rVV10 run on tetragonal BeMgSn2As4 (I-42m, tetragonal) (remark: without LO-TO splitting) finished: top zone-centre optical mode = 465 1/cm